Computed values

crystal & symmetry & case & method & remark & result & lab value \\
\hline
MoCoB & Pnma & - & r2SCAN meta-GGA & - & energy of formation -0.38 eV/atom & - \\
Ba2In2O5 & Ima2 & - & r2SCAN meta-GGA & - & shear modulus 42 GPa; Young's modulus 111 GPa & - \\
IrCa2O4 & #189 & - & r2SCAN meta-GGA & the magnetic order is undecided & net moment 0.05 μB/atom & - \\
Rh4Sc3Li & #166 & (01-18) surface plane & r2SCAN meta-GGA & - & surface energy 1.80 J/m2 & - \\
cubic Laves phase yttrium dialuminide & - & - & r2SCAN meta-GGA & - & bulk modulus 86 GPa & bulk modulus 80 GPa \\
Mg2Ge3O8 & #12 & (111) surface plane & r2SCAN meta-GGA & - & surface energy 1.03 J/m2 & - \\
antifluorite lithium selenide & - & - & r2SCAN meta-GGA & - & density 2.88 g/cm³; energy above competing phases -338 meV/atom; cohesive energy 3.32 eV/atom & density 2.91 g/cm³, cohesive energy 3.34 eV per atom (heats of formation) \\
BaZnSi & P63/mmc & - & r2SCAN meta-GGA & - & energy of formation -0.47 eV/atom & - \\